First-principles data

## clean Ir(111) surface, recoil ejection of Ir from the surface, 9.783 eV of kinetic energy imparted along the outward normal to the outermost Ir, bound to the surface by 9 Ir–Ir bonds, 0.76 nm² supercell at 0 K, one MD run
r2SCAN molecular dynamics results
backward pull on the Ir atom 16.89 fs into the trajectory: 2.63 eV/Å
backward pull on the Ir atom 35.63 fs into the trajectory: 3.04 eV/Å
backward pull on the Ir atom 52.81 fs into the trajectory: 3.44 eV/Å
backward pull on the Ir atom 76.56 fs into the trajectory: 3.65 eV/Å
backward pull on the Ir atom 106.38 fs into the trajectory: 2.64 eV/Å
backward pull on the Ir atom 142.19 fs into the trajectory: 1.60 eV/Å